Computed values

BiTh4Te3 (P4/mmm) by r2SCAN+rVV10 → shortest Th–Te bond length 3.33 Å, shortest Bi–Th bond length 3.34 Å